{"compound": "TiSi2", "space_group": "Fddd, No. 70", "system": "randomly distributed substitutional Zn on Si sites, c = 6.2/100 per lattice site, or 9% relative to Si sites only", "method": "PBEsol", "typical Zn–Zn NN distance [angstrom]": 3.12, "typical separation of Zn from its nearest Ti neighbour [angstrom]": 2.61, "typical separation of Zn from its nearest Si neighbour [angstrom]": 2.54, "typical Ti–Ti NN distance [angstrom]": 3.14, "typical separation of Ti from its nearest Si neighbour [angstrom]": 2.53, "typical Si–Si NN distance [angstrom]": 2.52}